Computed values

When a sheet of MoS2 (+1.6% uniaxial strain in its plane, at right angles to a shortest lattice vector) is calculated with r2SCAN meta-GGA, the electron affinity is 4.54 eV. When orthorhombic KLaTi2O6 (space group Amm2, #38) is calculated with DFT (PBE), the lattice constant a is 7.857 Å, the length of lattice vector b is 5.585 Å, the unit cell dimension c is 5.606 Å, the ρ_calc is 4.992 g/cc, the mean nearest-neighbor separation is 2.063 Å and the shortest La nearest-neighbour distance is 2.601 Å. We ran DFT (PBE) on monoclinic Mn5O8 (space group C2/m, #12) (under uniaxial strain of -3.6% in the [010] direction) and found that its magnetization M is 0.08 μB/atom. We ran DFT (PBEsol) on cubic Pb2TiZrO6 (space group Fm-3m, #225) (remark: doubtful: it includes the strain energy of another functional's geometry) and found that its formation energy per atom is -2.45 eV per atom. We ran r2SCAN meta-GGA on TaWRh3Co3 (space group P-4m2) (remark: doubtful: it includes the strain energy of another functional's geometry) and found that its formation energy per atom is -0.23 eV per atom. We ran r²SCAN+D3(BJ) on trigonal Al2SeS (space group P3m1, #156) ((0001) in-plane biaxial strain of +1.5%) and found that its lattice constant a is 3.702 Å, its unit cell dimension c is 32.01 Å, its ρ_calc is 2.885 g/cc, its mean nearest-neighbor separation is 2.389 Å, its shortest Al nearest-neighbour distance is 2.347 Å and its d_max from Al to its first coordination shell is 2.575 Å. When trigonal WTiS2Se2 (space group P3m1, #156) is calculated with GFN1-xTB (tight binding), the N(E) within ~0.2 eV of EF is 0.239 states/eV per atom. We ran DFT (PBEsol) on orthorhombic Sn2CGe (space group Pmn2_1, #31) (3 GPa) and found that its computed VBM–CBM gap is 0.00 eV.